Calculated properties

dissociative electron ionisation of isolated AsH<sub>2</sub>(NCO) (products: AsH<sub>2</sub>, NCO⁺, 2 e⁻) | PBE0-D3(BJ)//ωB97X-D3(BJ) (remark: not checked against measurements) | thermochemical reaction threshold ΔE(0 K) 14.89 eV
the gas-phase dissociative ionization e⁻ + MnOF → MnF + O⁺ + 2 e⁻ | r2SCAN-D4//ωB97X-D3(BJ) (remark: not checked against measurements) | thermochemical reaction threshold ΔE(0 K) 17.97 eV
the gas-phase dissociative electron attachment e⁻ + POBr3 → POBr2⁻ + Br | CCSD(T)//ωB97X-D3(BJ) (remark: not checked against measurements) | thermochemical reaction threshold ΔE(0 K) -1.01 eV
the gas-phase dissociative ionization e⁻ + BMe(NMe3) → B(NMe3)⁺ + CH3 + 2 e⁻ | PBE0-D3(BJ)//ωB97X-D3(BJ) (remark: not checked against measurements) | thermochemical reaction threshold ΔE(0 K) 8.81 eV
gas-phase dissociative electron attachment e⁻ + BMe2Et → BMeEt⁻ + CH3 | ωB97M-V//ωB97X-D3(BJ) (remark: not checked against measurements) | thermochemical reaction threshold ΔE(0 K) 4.31 eV
the gas-phase dissociative ionization e⁻ + AlOF → AlO + F⁺ + 2 e⁻ | PBE0-D3(BJ)//ωB97X-D3(BJ) (remark: not checked against measurements) | thermochemical reaction threshold ΔE(0 K) 23.10 eV
gas-phase dissociative electron attachment e⁻ + SiMe3I → SiMe3 + I⁻ | B2GP-PLYP-D3(BJ)//ωB97X-D3(BJ) (remark: not checked against measurements) | thermochemical reaction threshold ΔE(0 K) 0.60 eV
gas-phase dissociative ionization e⁻ + Te(NH2)(NEtMe) → Te(NEtMe) + NH2⁺ + 2 e⁻ | r2SCAN-D4//ωB97X-D3(BJ) (remark: not checked against measurements) | thermochemical reaction threshold ΔE(0 K) 13.08 eV